{"compound": "HfNi4Si4Zr", "space_group": "Cmmm", "system": "1/1 superlattice", "method": "LAK", "remark": "doubtful: it includes the strain energy of another functional's geometry", "E_form [eV per atom]": -0.70}
{"compound": "CsRbKCu3AsP", "space_group": "R3m", "system": "1 + 1 superlattice", "method": "GGA-PBEsol", "E_form [eV per atom]": -0.24}
{"compound": "Ta4ReWCr2", "space_group": "Pmm2", "method": "PET-OMat-S (machine-learned potential)", "E_form [eV per atom]": -0.14}
{"compound": "Ir2NiPtCu6", "space_group": "Pm", "method": "r²SCAN", "remark": "doubtful: it includes the strain energy of another functional's geometry", "E_form [eV per atom]": 0.01}